Simulation summary

Crystal	Symmetry	Functional	Absolute value of eQV_zz/h at the manganese nucleus [MHz]	Highest-frequency Mn NQR line [MHz]
CrMn2	P-3m1	r2SCAN	1.90	0.569